crystal; symmetry; case; functional; remark; result
epsilon-Cu₃Sn (100); #59; film thickness 8.5 Å; PBE+D3(BJ); -; work function 4.59 eV
Ti2S2Se; P-3m1; -; PBEsol; doubtful; density of states within about 0.2 eV of the Fermi level 0.666 states/eV per atom
SrPb₂Sn₃O₆; -; freestanding sheet; PBE0@PBE; doubtful; ionization potential 4.22 eV
TiMnPd₂Sb₂; #160; -; LDA; -; "density of states within about 0.4 eV of the Fermi level 0.375 states/eV per atom; spin polarisation near the Fermi level 27.24 %; largest spin moment on one atom 3.909 μB"